- 3C-CSi (F4̄3m), Nᵢ, defect conc. 1E20/cm3, q = +1, 2 unpaired e⁻, excl. free-carrier scattering: PBEsol (partly with r²SCAN force constants) + T-matrix and Boltzmann transport (remark: the same calculation in r2SCAN missed its lab check on dopants that give free carriers; the defect's scattering is probably a little low; leaves out scattering by the defect's spin or reorientation; from a small supercell, whose images affect the defect strongly) mean inverse phonon lifetime at 2 THz from defect-induced force-constant changes alone 0.63 ns⁻¹, mean inverse phonon lifetime at 3 THz from defect-induced force-constant changes alone 5.0 ns⁻¹, mean inverse phonon lifetime at 4 THz from defect-induced force-constant changes alone 40 ns⁻¹, mean inverse phonon lifetime at 6 THz from defect-induced force-constant changes alone 86 ns⁻¹, mean inverse phonon lifetime at 8 THz from defect-induced force-constant changes alone 75 ns⁻¹, mean inverse phonon lifetime at 12 THz from defect-induced force-constant changes alone 33 ns⁻¹
- zinc-blende BP (F-43m), H on P's site, charge -1, 1 unpaired electron, H relaxed off the site, no free-carrier scattering, 1e20 defects/cm³: r²SCAN + T-matrix and Boltzmann transport (remark: this method missed its lab check on dopants that give free carriers; leaves out scattering by the defect's spin or reorientation) mean inverse phonon lifetime at 1.5 THz from defect-induced force-constant changes alone 0.22 ns⁻¹, mean inverse phonon lifetime at 2 THz from defect-induced force-constant changes alone 0.80 ns⁻¹, mean inverse phonon lifetime at 3 THz from defect-induced force-constant changes alone 11 ns⁻¹, mean inverse phonon lifetime at 4 THz from defect-induced force-constant changes alone 160 ns⁻¹, mean inverse phonon lifetime at 6 THz from defect-induced force-constant changes alone 150 ns⁻¹, mean inverse phonon lifetime at 8 THz from defect-induced force-constant changes alone 130 ns⁻¹
- cubic AsB (F4̄3m), Moᵢ, charge q = 0, n_def = 1×10²⁰ cm⁻³: r²SCAN + T-matrix and Boltzmann transport (remark: this method missed its lab check) mean inverse phonon lifetime at 1.5 THz from defect-induced force-constant changes alone 2.0 ns⁻¹, mean inverse phonon lifetime at 2 THz from defect-induced force-constant changes alone 9.5 ns⁻¹, mean inverse phonon lifetime at 3 THz from defect-induced force-constant changes alone 270 ns⁻¹, mean inverse phonon lifetime at 4 THz from defect-induced force-constant changes alone 120 ns⁻¹, mean inverse phonon lifetime at 6 THz from defect-induced force-constant changes alone 130 ns⁻¹, mean inverse phonon lifetime at 8 THz from defect-induced force-constant changes alone 140 ns⁻¹
- wurtzite GaN (P6₃mc), Feᵢ, defect conc. 1E20/cm3, q = +1, 3 unpaired e⁻, excl. free-carrier scattering: r²SCAN + T-matrix and Boltzmann transport (remark: this method missed its lab check on dopants that give free carriers; the defect's scattering is probably a little low; leaves out scattering by the defect's spin or reorientation) mean inverse phonon lifetime at 1 THz from defect-induced force-constant changes alone 0.12 ns⁻¹, mean inverse phonon lifetime at 1.5 THz from defect-induced force-constant changes alone 0.68 ns⁻¹, mean inverse phonon lifetime at 2 THz from defect-induced force-constant changes alone 2.6 ns⁻¹, mean inverse phonon lifetime at 3 THz from defect-induced force-constant changes alone 25 ns⁻¹, mean inverse phonon lifetime at 4 THz from defect-induced force-constant changes alone 120 ns⁻¹, mean inverse phonon lifetime at 6 THz from defect-induced force-constant changes alone 93 ns⁻¹
- monoclinic Ga₂O₃, Nb_{Ga}, octahedrally coordinated Ga site, +1 charge state, 1 unpaired electron, free-carrier scattering excluded, defect density 1×10²⁰ /cm³: r²SCAN + T-matrix and Boltzmann transport (remark: this method missed its lab check on dopants that give free carriers; the defect's scattering is probably a little low; leaves out scattering by the defect's spin or reorientation) mean inverse phonon lifetime at 1.5 THz from defect-induced force-constant changes alone 0.51 ns⁻¹, mean inverse phonon lifetime at 2 THz from defect-induced force-constant changes alone 2.8 ns⁻¹, mean inverse phonon lifetime at 3 THz from defect-induced force-constant changes alone 35 ns⁻¹, mean inverse phonon lifetime at 4 THz from defect-induced force-constant changes alone 42 ns⁻¹, mean inverse phonon lifetime at 6 THz from defect-induced force-constant changes alone 28 ns⁻¹
- wurtzite OZn, Cr_{Zn}, defect conc. 1E20/cm3, q = +1, 3 unpaired e⁻, excl. free-carrier scattering: r²SCAN + T-matrix and Boltzmann transport (remark: this method missed its lab check on dopants that give free carriers; the defect's scattering is probably a little low; leaves out scattering by the defect's spin or reorientation; the longest shear waves are probably too slow) mean inverse phonon lifetime at 0.5 THz from defect-induced force-constant changes alone 0.11 ns⁻¹, mean inverse phonon lifetime at 1 THz from defect-induced force-constant changes alone 1.6 ns⁻¹
- rhombohedral GaInO₄Zn (R3m), P_{O}, 1 × 10²⁰ cm⁻³ defects in charge state +1, phosphorus relaxed away from the oxygen site surrounded by 3 Ga and 1 Zn, ordered structural model, phonon scattering by carriers ignored: r²SCAN + T-matrix and Boltzmann transport (remark: this method missed its lab check on dopants that give free carriers; the defect's scattering is probably a little low; the real, disordered material conducts heat much less well) mean inverse phonon lifetime at 0.5 THz from defect-induced force-constant changes alone 0.051 ns⁻¹, mean inverse phonon lifetime at 1 THz from defect-induced force-constant changes alone 0.95 ns⁻¹
- sphalerite SeZn, As_{Zn}, q = +1, n_def = 1 × 10²⁰ cm⁻³, no scattering by free carriers: HSE06 (partly with r²SCAN force constants) + T-matrix and Boltzmann transport (remark: the same calculation in r2SCAN missed its lab check on dopants that give free carriers; the defect's scattering is probably a little low; from a small supercell, whose images affect the defect strongly) mean inverse phonon lifetime at 0.5 THz from defect-induced force-constant changes alone 0.62 ns⁻¹, mean inverse phonon lifetime at 1 THz from defect-induced force-constant changes alone 26 ns⁻¹, mean inverse phonon lifetime at 1.5 THz from defect-induced force-constant changes alone 130 ns⁻¹, mean inverse phonon lifetime at 2 THz from defect-induced force-constant changes alone 52 ns⁻¹, mean inverse phonon lifetime at 3 THz from defect-induced force-constant changes alone 26 ns⁻¹
- diamond (C), Ni_{C}, q = +2, n_def = 1 × 10²⁰ cm⁻³, no scattering by free carriers: HSE06 (partly with r²SCAN force constants) + T-matrix and Boltzmann transport (remark: the same calculation in r2SCAN missed its lab check on dopants that give free carriers; from a small supercell, whose images affect the defect strongly) mean inverse phonon lifetime at 4 THz from defect-induced force-constant changes alone 0.30 ns⁻¹, mean inverse phonon lifetime at 6 THz from defect-induced force-constant changes alone 1.8 ns⁻¹, mean inverse phonon lifetime at 8 THz from defect-induced force-constant changes alone 7.6 ns⁻¹, mean inverse phonon lifetime at 12 THz from defect-induced force-constant changes alone 290 ns⁻¹, mean inverse phonon lifetime at 16 THz from defect-induced force-constant changes alone 110 ns⁻¹, mean inverse phonon lifetime at 24 THz from defect-induced force-constant changes alone 100 ns⁻¹
- bixbyite In₂O₃ (Ia3̄), Pᵢ, q = +5, n_def = 1 × 10²⁰ cm⁻³, no scattering by free carriers: HSE06 (partly with r²SCAN force constants) + T-matrix and Boltzmann transport (remark: the same calculation in r2SCAN missed its lab check on dopants that give free carriers; the defect's scattering is probably a little low; rough, as an atom is too loosely held to be harmonic) mean inverse phonon lifetime at 0.5 THz from defect-induced force-constant changes alone 2.1 ns⁻¹, mean inverse phonon lifetime at 1 THz from defect-induced force-constant changes alone 97 ns⁻¹, mean inverse phonon lifetime at 1.5 THz from defect-induced force-constant changes alone 220 ns⁻¹, mean inverse phonon lifetime at 2 THz from defect-induced force-constant changes alone 220 ns⁻¹, mean inverse phonon lifetime at 3 THz from defect-induced force-constant changes alone 230 ns⁻¹, mean inverse phonon lifetime at 4 THz from defect-induced force-constant changes alone 210 ns⁻¹
- rutile O₂Sn (P4₂/mnm), As_{O}, 1×10²⁰ cm⁻³ defects in the +3 charge state, As displaced on relaxation into an interstitial–vacancy-like pair, without phonon–carrier scattering: PBEsol (partly with r²SCAN force constants) + T-matrix and Boltzmann transport (remark: the same calculation in r2SCAN missed its lab check on dopants that give free carriers; the defect's scattering is probably a little low) mean inverse phonon lifetime at 1.5 THz from defect-induced force-constant changes alone 71 ns⁻¹, mean inverse phonon lifetime at 2 THz from defect-induced force-constant changes alone 110 ns⁻¹, mean inverse phonon lifetime at 3 THz from defect-induced force-constant changes alone 180 ns⁻¹, mean inverse phonon lifetime at 4 THz from defect-induced force-constant changes alone 180 ns⁻¹, mean inverse phonon lifetime at 6 THz from defect-induced force-constant changes alone 170 ns⁻¹, mean inverse phonon lifetime at 8 THz from defect-induced force-constant changes alone 200 ns⁻¹
- cubic InP (F4̄3m), Sr_{In}, q = -1, n_def = 1 × 10²⁰ cm⁻³, no scattering by free carriers: PBEsol (partly with r²SCAN force constants) + T-matrix and Boltzmann transport (remark: the same calculation in r2SCAN missed its lab check on dopants that give free carriers; the defect's scattering is probably a little low) mean inverse phonon lifetime at 0.5 THz from defect-induced force-constant changes alone 0.48 ns⁻¹, mean inverse phonon lifetime at 1 THz from defect-induced force-constant changes alone 200 ns⁻¹, mean inverse phonon lifetime at 1.5 THz from defect-induced force-constant changes alone 77 ns⁻¹, mean inverse phonon lifetime at 2 THz from defect-induced force-constant changes alone 54 ns⁻¹, mean inverse phonon lifetime at 3 THz from defect-induced force-constant changes alone 3.3 ns⁻¹
- monoclinic HfO₂ (P2₁/c), Mgᵢ, q = +2, n_def = 1 × 10²⁰ cm⁻³, no scattering by free carriers: PBEsol (partly with r²SCAN force constants) + T-matrix and Boltzmann transport (remark: the same calculation in r2SCAN missed its lab check on dopants that give free carriers; the defect's scattering is probably a little low; the host's anharmonic force constants fit less well than usual) mean inverse phonon lifetime at 1.5 THz from defect-induced force-constant changes alone 3.6 ns⁻¹, mean inverse phonon lifetime at 2 THz from defect-induced force-constant changes alone 12 ns⁻¹, mean inverse phonon lifetime at 3 THz from defect-induced force-constant changes alone 70 ns⁻¹, mean inverse phonon lifetime at 4 THz from defect-induced force-constant changes alone 79 ns⁻¹, mean inverse phonon lifetime at 6 THz from defect-induced force-constant changes alone 110 ns⁻¹, mean inverse phonon lifetime at 8 THz from defect-induced force-constant changes alone 110 ns⁻¹
- c-Si, Rh_{Si}, charge 0, 1 unpaired e⁻, defect conc. 1E20/cm³: r²SCAN + T-matrix and Boltzmann transport (remark: this method missed its lab check; leaves out scattering by the defect's spin or reorientation; rough, as its electronic state depends on the k-points) mean inverse phonon lifetime at 1 THz from defect-induced force-constant changes alone 2.3 ns⁻¹, mean inverse phonon lifetime at 1.5 THz from defect-induced force-constant changes alone 25 ns⁻¹, mean inverse phonon lifetime at 2 THz from defect-induced force-constant changes alone 380 ns⁻¹, mean inverse phonon lifetime at 3 THz from defect-induced force-constant changes alone 94 ns⁻¹, mean inverse phonon lifetime at 4 THz from defect-induced force-constant changes alone 100 ns⁻¹, mean inverse phonon lifetime at 6 THz from defect-induced force-constant changes alone 98 ns⁻¹
- zinc-blende BN, Feᵢ, 1 × 10²⁰ cm⁻³ defects in the +1 charge state, 1 unpaired electron each, excluding scattering by free carriers: r²SCAN + T-matrix and Boltzmann transport (remark: this method missed its lab check on dopants that give free carriers; the defect's scattering is probably a little low; leaves out scattering by the defect's spin or reorientation; rough, as an atom is too loosely held to be harmonic) mean inverse phonon lifetime at 3 THz from defect-induced force-constant changes alone 700 ns⁻¹, mean inverse phonon lifetime at 4 THz from defect-induced force-constant changes alone 69 ns⁻¹, mean inverse phonon lifetime at 6 THz from defect-induced force-constant changes alone 380 ns⁻¹, mean inverse phonon lifetime at 8 THz from defect-induced force-constant changes alone 360 ns⁻¹, mean inverse phonon lifetime at 12 THz from defect-induced force-constant changes alone 280 ns⁻¹, mean inverse phonon lifetime at 16 THz from defect-induced force-constant changes alone 180 ns⁻¹
- MgO (Fm-3m), Hf on Mg's site, charge +1, 1 unpaired electron, no free-carrier scattering, 1e20 defects/cm³: HSE06 (partly with r²SCAN force constants) + T-matrix and Boltzmann transport (remark: the same calculation in r2SCAN missed its lab check on dopants that give free carriers; the defect's scattering is probably a little low; leaves out scattering by the defect's spin or reorientation) mean inverse phonon lifetime at 2 THz from defect-induced force-constant changes alone 0.82 ns⁻¹, mean inverse phonon lifetime at 3 THz from defect-induced force-constant changes alone 4.7 ns⁻¹, mean inverse phonon lifetime at 4 THz from defect-induced force-constant changes alone 16 ns⁻¹, mean inverse phonon lifetime at 6 THz from defect-induced force-constant changes alone 46 ns⁻¹, mean inverse phonon lifetime at 8 THz from defect-induced force-constant changes alone 69 ns⁻¹, mean inverse phonon lifetime at 12 THz from defect-induced force-constant changes alone 160 ns⁻¹
- diamond-cubic Ge, Er on Ge's site, charge +1, Er relaxed off the site, no free-carrier scattering, 1e20 defects/cm³: r²SCAN + T-matrix and Boltzmann transport (remark: this method missed its lab check on dopants that give free carriers; rough, as its electronic state depends on the k-points; sensitive to a small gap between the defect's levels; its structure depends on the supercell's size) mean inverse phonon lifetime at 0.5 THz from defect-induced force-constant changes alone 0.20 ns⁻¹, mean inverse phonon lifetime at 1 THz from defect-induced force-constant changes alone 5.0 ns⁻¹, mean inverse phonon lifetime at 1.5 THz from defect-induced force-constant changes alone 92 ns⁻¹, mean inverse phonon lifetime at 2 THz from defect-induced force-constant changes alone 120 ns⁻¹, mean inverse phonon lifetime at 3 THz from defect-induced force-constant changes alone 90 ns⁻¹, mean inverse phonon lifetime at 4 THz from defect-induced force-constant changes alone 22 ns⁻¹
- alpha-Al₂O₃, Cuᵢ, 1 × 10²⁰ cm⁻³ defects in the +2 charge state, 1 unpaired electron each, excluding scattering by free carriers: PBEsol (partly with r²SCAN force constants) + T-matrix and Boltzmann transport (remark: the same calculation in r2SCAN missed its lab check on dopants that give free carriers; the defect's scattering is probably a little low; leaves out scattering by the defect's spin or reorientation; sensitive to a small gap between the defect's levels) mean inverse phonon lifetime at 2 THz from defect-induced force-constant changes alone 4.2 ns⁻¹, mean inverse phonon lifetime at 3 THz from defect-induced force-constant changes alone 28 ns⁻¹, mean inverse phonon lifetime at 4 THz from defect-induced force-constant changes alone 100 ns⁻¹, mean inverse phonon lifetime at 6 THz from defect-induced force-constant changes alone 190 ns⁻¹, mean inverse phonon lifetime at 8 THz from defect-induced force-constant changes alone 190 ns⁻¹, mean inverse phonon lifetime at 12 THz from defect-induced force-constant changes alone 200 ns⁻¹
- beta-N₄Si₃ (P6₃/m), Bi_{Si}, 1×10²⁰ cm⁻³ defects in the -1 charge state, Bi displaced on relaxation into an interstitial–vacancy-like pair, without phonon–carrier scattering: HSE06 (partly with r²SCAN force constants) + T-matrix and Boltzmann transport (remark: the same calculation in r2SCAN missed its lab check on dopants that give free carriers; the defect's scattering is probably a little low; this method makes the pure crystal's conductivity far too high) mean inverse phonon lifetime at 2 THz from defect-induced force-constant changes alone 1.4 ns⁻¹, mean inverse phonon lifetime at 3 THz from defect-induced force-constant changes alone 20 ns⁻¹, mean inverse phonon lifetime at 4 THz from defect-induced force-constant changes alone 23 ns⁻¹, mean inverse phonon lifetime at 6 THz from defect-induced force-constant changes alone 190 ns⁻¹, mean inverse phonon lifetime at 8 THz from defect-induced force-constant changes alone 190 ns⁻¹, mean inverse phonon lifetime at 12 THz from defect-induced force-constant changes alone 170 ns⁻¹
- zinc-blende InAs (F-43m), interstitial Mg, charge +2, no free-carrier scattering, 1e20 defects/cm³: PBEsol (partly with r²SCAN force constants) + T-matrix and Boltzmann transport (remark: the same calculation in r2SCAN missed its lab check on dopants that give free carriers; the defect's scattering is probably a little low; the host's gap nearly or wholly closes in this functional) mean inverse phonon lifetime at 0.5 THz from defect-induced force-constant changes alone 0.044 ns⁻¹, mean inverse phonon lifetime at 1 THz from defect-induced force-constant changes alone 2.7 ns⁻¹, mean inverse phonon lifetime at 1.5 THz from defect-induced force-constant changes alone 55 ns⁻¹, mean inverse phonon lifetime at 2 THz from defect-induced force-constant changes alone 74 ns⁻¹
- wurtzite AlN, Ni_{Al}, 1 × 10²⁰ cm⁻³ defects in the -2 charge state, 1 unpaired electron each, excluding scattering by free carriers: HSE06 (partly with r²SCAN force constants) + T-matrix and Boltzmann transport (remark: the same calculation in r2SCAN missed its lab check on dopants that give free carriers; the defect's scattering is probably a little low; leaves out scattering by the defect's spin or reorientation; rough, as an atom is too loosely held to be harmonic) mean inverse phonon lifetime at 2 THz from defect-induced force-constant changes alone 230 ns⁻¹, mean inverse phonon lifetime at 3 THz from defect-induced force-constant changes alone 6.2 ns⁻¹, mean inverse phonon lifetime at 4 THz from defect-induced force-constant changes alone 11 ns⁻¹, mean inverse phonon lifetime at 6 THz from defect-induced force-constant changes alone 100 ns⁻¹, mean inverse phonon lifetime at 8 THz from defect-induced force-constant changes alone 130 ns⁻¹, mean inverse phonon lifetime at 12 THz from defect-induced force-constant changes alone 150 ns⁻¹